DFT results

Formula; System; Theory; Remark; Effective k value along c over ±1 MV/cm; Induced polarization along c at 1 MV/cm [μC/cm²]; Stored energy density U under an electric field of 1 MV/cm along c [J/cm³]
Zn-doped rock-salt CaO (1 Zn replacing Ca in 16 formula units); stress-free, space group Im-3m, pseudocubic axes a ≤ b ≤ c, single domain at 0 K and fixed strain; PBEsol; "not checked against measurements; functionals give different space groups"; 36.6; 3.15; 1.21